{"formula": "Li + Cr system (two neutral atoms in free space)", "case": "lowest electronic state found, relative to the separate atoms", "xc": "scalar-relativistic CCSD(T)", "remark": "not checked against measurements", "pair potential V(r) at r = 1.3 Å [eV]": 5.588}
{"formula": "Fe + Ga system (two neutral atoms in free space)", "case": "lowest electronic state found, relative to the separate atoms", "xc": "scalar-relativistic MP2", "remark": "not checked against measurements", "pair potential V(r) at r = 0.25 Å [eV]": 8521.0, "pair potential V(r) at r = 0.3 Å [eV]": 5530.0, "pair potential V(r) at r = 0.35 Å [eV]": 3800.1, "pair potential V(r) at r = 0.7 Å [eV]": 402.1, "pair potential V(r) at r = 0.8 Å [eV]": 246.9, "pair potential V(r) at r = 0.9 Å [eV]": 150.4}